amorphous SiO2 with 4.1×10¹⁴ OH/cm², reaction O-H* + MoOF4 → O-MoOF3* + HF, 1.45 nm² cell, gas at 10 Pa by transition-state theory on optB88-vdW//r²SCAN+rVV10 (remark: r2SCAN+rVV10 missed its lab check on sticking probabilities; one patch of a glass that a learned potential made; the slab has a lower form) → log10 of net reaction events per site per second at 150 °C, disregarding competing reactions 4.3, log10 of net reaction events per site per second at 250 °C, disregarding competing reactions 4.1, log10 of net reaction events per site per second at 350 °C, disregarding competing reactions 3.6, log10 of net reaction events per site per second at 450 °C, disregarding competing reactions 3.1